When orthorhombic MgCaF4 (010) (Cmmm) (3.6 Å thick film) is calculated with HSE06@PBE, the ionization potential is 8.60 eV.
We ran PBE on MgMnTi2O6 (R3) and found that its largest local magnetic moment (spin contribution) is 4.320 Bohr magnetons.
We ran PBEsol on pyrite PdSe2 (001) (6.3 Å thick film) and found that its average nearest-neighbor distance ⟨d_NN⟩ is 2.463 angstrom, its film thickness measured between the outermost atomic centers is 4.626 angstrom and its minimum interatomic distance is 2.436 angstrom.
We ran vdW-DF-cx on orthorhombic ordered Ge0.5Si0.5O2 (110) (C222_1) (15.0 Å thick film) and found that its ionization potential is 8.20 eV.